formula	system	theory	remark	core-level O 1s binding-energy shift (relative to the mean line inside the amorphous HfO2) [eV]	initial-state part of the O 1s shift (relative to the mean line inside the amorphous HfO2) [eV]	final-state (screening) part of the O 1s shift (relative to the mean line inside the amorphous HfO2) [eV]
amorphous HfO2 on amorphous Al2O3	O atom (bonded to 3 Al at 1.84 to 1.92 Å and 1 Hf at 2.53 Å; 1.3 Å into the amorphous Al2O3 from the interface) in a stack	PBEsol ΔSCF on HSE06 geometries	atoms' shifts narrowly missed their lab check; one small model of the interface; the band offset between the layers probably has the wrong sign	0.81	0.10	0.71